Computed values

1. the aqueous conversion of [Fe(C6H6O7)(H2O)3] (octahedral, quintet, ligand bound by 1 alcohol OH and 2 carboxyl O, protonated at carboxyl O and coordinated alcohol O) to [Fe(C6H6O7)(H2O)4] (octahedral, quintet, ligand bound by 1 alcohol OH and 1 carboxyl O, protonated at carboxyl O and coordinated alcohol O), balanced by liquid water; ligand, in any protonation state: citrate: LC-ωPBE-D3(BJ)/SMD//B3LYP-D4 with no outer waters (remark: not checked against measurements) standard-state Gibbs free energy change (25 °C) 18.8 kJ mol⁻¹
2. the aqueous conversion of [Pb(SO4)2(H2O)4]²⁻ (octahedral, singlet, ligand bound by 2 sulfuryl O) to [Pb(SO4)2(H2O)2]²⁻ (pyramidal, with the ion at the apex, singlet, ligand bound by 2 sulfuryl O), balanced by liquid water; ligand, in any protonation state: sulfate: ωB97M-V/SMD//B3LYP-D4 with 12 explicit outer waters and a learned potential's vibrations (remark: not checked against measurements; unsure by about 10 kJ/mol) standard-state Gibbs free energy change (25 °C) 12.0 kJ mol⁻¹
3. aqueous conversion of [Ba(C2H4NO2)(H2O)8]⁺ (capped square antiprismatic, singlet, ligand bound by 1 carboxyl O) to [Ba(C2H4NO2)(H2O)7]⁺ (dodecahedral, singlet, ligand bound by 1 carboxyl O), balanced by liquid water; ligand, in any protonation state: glycinate: PBE0-D3(BJ)/SMD//B3LYP-D4 with no outer waters (remark: not checked against measurements) standard-state Gibbs free energy change (25 °C) -2.7 kJ mol⁻¹
4. aqueous conversion of [Ni(HO2)(H2O2)(O2)(H2O)3] (octahedral, quartet, ligand bound by 2 O and 1 OH, protonated at O ×2 and coordinated O) to [Ni(HO2)(H2O2)(O2)(H2O)2] (octahedral, doublet, ligand bound by 3 O and 1 OH, protonated at O ×2 and coordinated O), balanced by liquid water; ligand, in any protonation state: peroxide: ωB97M-V/SMD//B3LYP-D4 with no outer waters (remark: not checked against measurements; a ligand is largely a radical, so the oxidation state is only formal) standard-state Gibbs free energy change (25 °C) 20.1 kJ mol⁻¹
5. aqueous conversion of [Rh(C2H7NO)(H2O)4]³⁺ (octahedral, singlet, ligand bound by 1 alcohol OH and 1 amine N, protonated at coordinated alcohol O) to [Rh(C2H7NO)(H2O)5]³⁺ (octahedral, singlet, ligand bound by 1 amine N, protonated at alcohol O), balanced by liquid water; ligand, in any protonation state: ethanolamine: ωB97M-V/SMD//B3LYP-D4 with no outer waters (remark: not checked against measurements; a structure keeps a stray imaginary mode) standard-state Gibbs free energy change (25 °C) 15.3 kJ mol⁻¹
6. aqueous conversion of [Hf(C9H6NO)(OH)5]²⁻ (pentagonal bipyramidal, singlet, ligand bound by 1 phenolic O and 1 ring N) to [Hf(C9H6NO)(OH)5]²⁻ (octahedral, singlet, ligand bound by 1 phenolic O), ligand, in any protonation state: 8-hydroxyquinolinate: PBE0-D3(BJ)/SMD//B3LYP-D4 with no outer waters (remark: not checked against measurements) standard-state Gibbs free energy change (25 °C) -5.6 kJ mol⁻¹
7. aqueous conversion of [Hg(C2H7NO)2]²⁺ (roughly seesaw, singlet, ligand bound by 2 alcohol OH and 2 amine N, protonated at coordinated alcohol O ×2) to [Hg(C2H7NO)2(H2O)]²⁺ (seesaw, singlet, ligand bound by 1 alcohol OH and 2 amine N, protonated at alcohol O and coordinated alcohol O), balanced by liquid water; ligand, in any protonation state: ethanolamine: ωB97M-V/SMD//B3LYP-D4 with no outer waters (remark: not checked against measurements) standard-state Gibbs free energy change (25 °C) 14.3 kJ mol⁻¹
8. aqueous conversion of [Sr(C6H5O2)(H2O)7]⁺ (square antiprismatic, singlet, ligand bound by 1 phenolic O, protonated at phenolic O) to [Sr(C6H5O2)(H2O)5]⁺ (pentagonal bipyramidal, singlet, ligand bound by 1 phenolic O and 1 phenolic OH, protonated at coordinated phenolic O), balanced by liquid water; ligand, in any protonation state: catecholate: r²SCAN-D4/SMD//B3LYP-D4 with no outer waters (remark: not checked against measurements) standard-state Gibbs free energy change (25 °C) 2.6 kJ mol⁻¹
9. aqueous conversion of [Sr(C6H6O7)(H2O)6] (dodecahedral, singlet, ligand bound by 2 carboxyl O, protonated at alcohol O and carboxyl O) to [Sr(C6H6O7)(H2O)7] (dodecahedral, singlet, ligand bound by 1 carboxyl O, protonated at alcohol O and carboxyl O), balanced by liquid water; ligand, in any protonation state: citrate: PBE0-D3(BJ)/SMD//B3LYP-D4 with no outer waters (remark: not checked against measurements) standard-state Gibbs free energy change (25 °C) 4.2 kJ mol⁻¹
10. the aqueous conversion of [WF(OH)3(H2O)2] (distorted octahedral, triplet) to [WF(OH)3(H2O)] (trigonal bipyramidal, triplet), balanced by liquid water: ωB97M-V/SMD//B3LYP-D4 with no outer waters (remark: not checked against measurements) standard-state Gibbs free energy change (25 °C) 2.2 kJ mol⁻¹